Crystal; Symmetry; System; Functional; Remark; Result; measured
MgMn3SeTe3; C2; -; LC-ωPBE; -; calculated bandgap energy 6.96 eV; -
BeZn4S5; I-4m2; -; r²SCAN; -; CBM effective mass 0.23 m₀; -
ordered SnSe0.6Te0.4; C2/m; -; r²SCAN; -; "mass density 6.165 g/cc; mean nearest-neighbour (NN) spacing 2.998 Å; lattice parameter a 14.37 Å; lattice parameter b 4.356 Å; lattice parameter c 10.73 Å; angle between the a and c axes of the conventional cell 119.5 °"; -
TiMo3CN; Imm2; -; GGA-PBEsol; -; room-temperature resistivity 31.9 uOhm cm; -
fluorite-type AuIn2; -; +0.5% (110) biaxial strain; GGA-PBEsol; without LO-TO splitting; top zone-centre optical mode 120 cm-1; -
inverse perovskite Sc3AlN; -; -; GGA-PBEsol; -; average volume per atom 16.8 Å^3/atom; -
InAl2P2Sb; I-4m2; -; DFT-LDA; doubtful; CBM effective mass 0.37 m₀; -
CdTl2SiSe4; I-42m; -; r²SCAN; -; directionally averaged hole effective mass (harmonic mean) 0.705 m₀; -
ordered Ti2Mo0.5W0.5Al3; C2/m; -; HSE12s+SOC; -; density of states N(E) averaged over approximately EF ± 0.4 eV 0.504 states/eV per atom; -
NiAs-type magnesium selenide; -; -; HSE; -; calculated lowest direct band-gap energy E_dir 3.433 eV; MgSe (zinc blende, F-43m): band gap = 4.05 eV (300 K)
ordered HgSe0.2Te0.8; I-4; -; Stillinger-Weber (force field); without LO-TO splitting; top zone-centre optical mode 200 cm-1; -
Ta3Ti3Ge2Si; P-62m; -; PBEsol+DMFT; -; "maximum dynamically screened moment of a d shell in the paramagnetic state 0.139 μ_B; highest instantaneous on-site magnetic moment of the d electrons 1.618 μ_B; mass enhancement factor 1.113"; -
Sn3SeS; Cmcm; -; r²SCAN; -; formation energy -0.13 eV/atom; -
PtPd2; Cmcm; uniaxial strain ∥ [001]: -1.5%; PET-OMat-S (machine-learned potential); -; lowest zone-center optical phonon frequency (negative if imaginary) 96.38 cm-1; -
ordered FrTlI1.5Br0.5; Pm; uniaxial strain ∥ [001]: -1%; HSE; -; calculated lowest direct band-gap energy E_dir 3.783 eV; -
AuPS2; Pm; under biaxial strain of +2% in the (100) plane, other dimensions fixed; vdW-DF2; -; lowest zone-center optical phonon frequency (negative if imaginary) 52.54 cm-1; -
BaWO3; Pm-3m; -; WC; -; lowest zone-center optical phonon frequency (negative if imaginary) 127.5 cm-1; -
NiAs-type titanium arsenide; -; -; WC; -; "density of states N(E) averaged over approximately EF ± 0.2 eV 0.808 states/eV per atom; average vF 2.946 10⁵ m/s"; -
Sc3Mn2Zn; P4/mmm; -; GGA-PBEsol; without LO-TO splitting; top zone-centre optical mode 241 cm-1; -
Sr2Zn3; P-3m1; -; HSEsol+SOC; -; calculated bandgap energy 0.00 eV; -
RbTl2NbSe4; I-42m; P = 1 GPa; MACE-MPA-0 (machine-learned potential); -; average volume per atom 31.3 Å^3/atom; -
Sc2YAlN4; P3m1; -; HSE; -; calculated lowest direct band-gap energy E_dir 2.826 eV; -
Mg2AuAs; Fm-3m; -; MACE-MPA-0 (machine-learned potential); -; "shear modulus (VRH average) 9.04 GPa; modulus of elasticity (Hill average) 25.97 GPa; C11 84.04 GPa; C12 60.20 GPa; C44 7.50 GPa; Voigt-Reuss-Hill Poisson ratio ν_VRH 0.436"; -
TaNbC2; R3m; -; PBEsol+DMFT; -; calculated bandgap energy 0.00 eV; -